Simulation summary

According to r2SCAN meta-GGA, AgAuPd2In8 (#89) (remark: doubtful: it includes the strain energy of another functional's geometry) has a formation energy per atom of -0.27 eV atom⁻¹.
According to DFT (PBEsol), Cu6ZnGe (P-6m2) (+1% uniaxial strain along [0001]) has an average transverse strain of -0.254 %.
According to SCAN, rhombohedral perovskite KNbO3 (remark: doubtful) has a hole effective mass (harmonic mean over directions) of 1.665 m0.
At the EAM (force field) level, Fe2Co3Pt3 (#115) (biaxially strained by -1.6% in the (001) plane) shows a strain energy per atom of 2.876 meV/atom and a mean in-plane stress σ∥ (positive = tensile) of -2.429 GPa.
According to DFT (PBE), monoclinic HfO2 (#14) (+1.5% (001) biaxial strain, out-of-plane dimension fixed) has a mean in-plane stress σ∥ (positive = tensile) of 7.318 GPa.
According to DFT (PBEsol), Ta3FeS6 (#182) (-1.5% uniaxial deformation along [0001], cell otherwise fixed) has an average distance from each atom to its closest neighbor of 2.311 Å, a minimum first-shell distance around Ta of 2.434 Å and a distance from Ta to its farthest first-shell neighbor of 2.473 Å.
At the DFT (PBEsol) level, Cu2IrGa (#225) (at 10 GPa) shows a computed bandgap energy of 0.00 eV.
At the DFT (PBE) level, BaSrNb2O6 (#123) shows a volumetric mass density of 6.150 g cm⁻³, an average distance from each atom to its closest neighbor of 2.205 Å, a unit-cell edge length a of 4.091 Å, a cell parameter along the c axis of 8.178 Å and a Nb-site bond length averaged over the 6 nearest neighbours of 2.045 Å.
At the DFT (PBE) level, Sn2As2O7 (#14) shows a volume of 18.2 Å3/atom.
According to DFT (PBEsol), Ca3Zr3In2N2 (#115) (constrained to the Sr3Zr3In2N2 lattice) (remark: doubtful) has a D(E) averaged from about 0.2 eV below to about 0.2 eV above EF of 0.572 states/eV per atom.
According to DFT (PBEsol), MnCoGa2 (I4/mmm) (-0.75% uniaxial strain along [001]) has a computed bandgap energy of 0.00 eV.
At the MACE-MPA-0 (machine-learned potential) level, AlIn2GaO6 (R3) (remark: without LO-TO splitting) shows a highest Γ-point phonon frequency of 628 1/cm.